Formula, System, Theory, Remark, Stable charge state at the a-InGaZn4O7 VBM [e], Stable charge state at the CBM of amorphous InGaZn4O7 [e]
C_O near the a-Al2O3/a-InGaZn4O7 interface, "in the amorphous InGaZn4O7, 1.9 Å away from interface 1", DFT-HSE06, one site in one model; shallow levels aren't counted; includes a wider rearrangement of the stack, 6, -2
In_Hf near the a-HfO2/a-InGaZn4O7 interface, "a-HfO2 side, 0.6 Å from interface 2, site with 7 O nearest neighbors", TASK, one site in one model; shallow levels aren't counted, 1, -1